Within PBEsol (partly with r²SCAN force constants) + T-matrix, the Fe_C defect in 4H-SiC (space group P6₃mc) (4H polytype, quasi-cubic (k) C site, q = +1, 1 unpaired electron, Fe relaxed off-site into an interstitial-plus-vacancy-like configuration) (remark: not checked against measurements; the defect's scattering is probably a little low; a charged defect's resonance can depend on the cell's size; leaves out scattering by the defect's spin or reorientation; from a small supercell, whose images affect the defect strongly) is found to have a ν_res, lowest resonant scattering frequency of phonons, sharp or broad, from phase shifts of 3.1 THz.

A vanadium interstitial in diamond cubic Si (defect charge +2, spin magnetic moment 3 μB) was studied in r²SCAN + T-matrix (remark: not checked against measurements; leaves out scattering by the defect's spin or reorientation), where its ν_res, lowest resonant scattering frequency of phonons, sharp or broad, from phase shifts equals 6.5 THz.

Within PBEsol (partly with r²SCAN force constants) + T-matrix, interstitial H in zinc-blende GeSi (space group F-43m) (ordered model, charge +1) (remark: not checked against measurements; the real, disordered material conducts heat much less well; rough, as an atom is too loosely held to be harmonic) is found to have a ν_res, lowest resonant scattering frequency of phonons, sharp or broad, from phase shifts of 1.9 THz.

The Feᵢ defect in zinc-blende BAs (charge q = 0, 2S = 2) was studied in PBEsol (partly with r²SCAN force constants) + T-matrix (remark: not checked against measurements; leaves out scattering by the defect's spin or reorientation; from a small supercell, whose images affect the defect strongly), where its ν_res, lowest resonant scattering frequency of phonons, sharp or broad, from phase shifts equals 6.1 THz.

Within r²SCAN + T-matrix, the Znᵢ defect in beta-Si₃N₄ (in the q = +2 charge state) (remark: not checked against measurements; the defect's scattering is probably a little low; a charged defect's resonance can depend on the cell's size; this method makes the pure crystal's conductivity far too high; rough, as an atom is too loosely held to be harmonic) is found to have a ν_res, lowest resonant scattering frequency of phonons, sharp or broad, from phase shifts of 1.2 THz.

The Cr_B defect in cubic BP (defect charge +1, spin magnetic moment 2 μB) was studied in r²SCAN + T-matrix (remark: not checked against measurements; leaves out scattering by the defect's spin or reorientation), where its ν_res, lowest resonant scattering frequency of phonons, sharp or broad, from phase shifts equals 4.2 THz.

Within PBEsol (partly with r²SCAN force constants) + T-matrix, the Gd_Al defect in α-Al₂O₃ (uncharged) (remark: not checked against measurements) is found to have a ν_res, lowest resonant scattering frequency of phonons, sharp or broad, from phase shifts of 2.8 THz.

Within PBEsol (partly with r²SCAN force constants) + T-matrix, the Co_In defect in zinc-blende InP (space group F-43m) (defect charge -1, spin magnetic moment 3 μB) (remark: not checked against measurements; the defect's scattering is probably a little low; a charged defect's resonance can depend on the cell's size; leaves out scattering by the defect's spin or reorientation) is found to have a ν_res, lowest resonant scattering frequency of phonons, sharp or broad, from phase shifts of 2.8 THz.

Within r²SCAN + T-matrix, the La_Ga defect in zinc-blende GaP (uncharged) (remark: not checked against measurements; rough, as an atom is too loosely held to be harmonic) is found to have a ν_res, lowest resonant scattering frequency of phonons, sharp or broad, from phase shifts of 1.1 THz.

Within HSE06 (partly with r²SCAN force constants) + T-matrix, the Hᵢ defect in monoclinic Ga₂O₃ (in the q = +1 charge state) (remark: not checked against measurements; the defect's scattering is probably a little low; a charged defect's resonance can depend on the cell's size) is found to have a ν_res, lowest resonant scattering frequency of phonons, sharp or broad, from phase shifts of 5.2 THz.

Within HSE06 (partly with r²SCAN force constants) + T-matrix, the P_B defect in cubic BN (space group F-43m) (uncharged) (remark: not checked against measurements; from a small supercell, whose images affect the defect strongly) is found to have a ν_res, lowest resonant scattering frequency of phonons, sharp or broad, from phase shifts of 9.9 THz.

Beryllium vacancies in bromellite (BeO) (in the q = -2 charge state) was studied in HSE06 (partly with r²SCAN force constants) + T-matrix (remark: not checked against measurements; the defect's scattering is probably a little low; a charged defect's resonance can depend on the cell's size; a lower structure may have been missed; this charge state may not be the stable one), where its ν_res, lowest resonant scattering frequency of phonons, sharp or broad, from phase shifts equals 9.8 THz.